We ran DFT-r2SCAN on an O atom (bonded to 1 In, 1 Ga and 2 Zn at 1.96 to 2.19 Å) in low-density amorphous structure of InGaZnO₄ at 5.24 grams per cubic centimetre (melt-quench model no. 6, without defects) (remark: such values missed their lab check; a learned potential made the glass) and found that its quadrupole coupling C_Q of ¹⁷O is -1.58 MHz and its field-gradient asymmetry η is 0.56.